Nb3Mo4 (space group R3m), neutral Nb vacancy (site 3 of 3), 28-atom cell, Mo-rich by MACE-MPA-0 (machine-learned potential) → defect formation energy 3.39 eV
La8Si5As (space group I-4, #82), neutral point defect As_{Si} (site 1 of 2), supercell size: 28 atoms, reference: pure elements by r2SCAN+SOC (remark: doubtful: it includes the strain energy of another functional's geometry) → defect formation energy -1.86 eV
Au2Ca4Ge (space group R-3m, #166) by optB88-vdW → density of states N(E) averaged over approximately EF ± 0.2 eV 0.342 states/eV per atom
ordered Sr0.5Ca0.5Ga2 (space group F-43m, #216), point defect Na_{Sr}, 12.5% Na-doped by r2SCAN+rVV10 (remark: doubtful: the k-mesh, or the interpolation on it, may be too coarse) → density of states N(E) averaged over approximately EF ± 0.4 eV 0.484 states/eV per atom
Pd8Zn3P2 (space group Cmmm) by DFT-PBEsol → softest optical mode frequency at q = 0 (negative if unstable) 55.48 cm-1
ordered Mg0.5Cd0.25Zn0.25Se(100) slab (space group I-42m, #121), 14.8 Å slab by WC → electron affinity 5.27 eV
SnSi3C (space group Imm2), (010) surface, 3.8 Å film by DFT (r2SCAN) → density of states N(E) averaged over approximately EF ± 0.2 eV 0.199 states/eV per atom
zinc-blende AlP by r2SCAN+rVV10 → calculated largest Eg near the Fermi energy 1.865 eV, calculated electronic gap between occupied and empty levels 1.865 eV; vs measured: band gap 2.45 eV (zincblende, 298 K, indirect)
AlYCO(11-20) slab (space group R-3m, #166), 6.9 Å slab by DFT-PBEsol → E_vac − E_VBM 3.55 eV
AlMn2O6(10-10) slab (space group P-31m, #162), 4.1 Å slab by DFT-PBEsol (remark: doubtful) → E_vac − EF 5.68 eV
cubic perovskite FeSrO3, point defect Rh_{Sr}, 1 in every 7 substituted by DFT (r2SCAN) → density of states N(E) averaged over approximately EF ± 0.4 eV 0.194 states/eV per atom, spin polarization ratio near the Fermi energy 10.24 %, total spin moment per cell 28.69 μB, highest spin moment of any atom 3.474 μB
Au12Ba (space group C2/m, #12), neutral point defect V_{Au} (site 4 of 6), gold-rich, 26 atoms/cell by PET-OMAD-S (machine-learned potential) → defect formation energy 0.24 eV
VBiO4(100) slab (space group C2, #5), 6.3 Å slab by AM05 (remark: doubtful: it includes the strain energy of another functional's geometry) → specific surface energy 0.41 J/m^2
ZrS2 (space group R-3m, #166) by r2SCAN+D3(BJ) → V/N 23.2 Å³/atom
Pt2SrSi (space group P3_212, #153), point defect Ca_{Sr}, 1 in every 9 substituted by DFT-PBEsol → substitution energy -0.05 eV
InAlS3 (space group Cmc21), sheet, 1 layer by HSE06+BSE → binding energy E_bind of the lowest momentum-direct exciton 0.757 eV, lowest dipole-allowed exciton energy 2.603 eV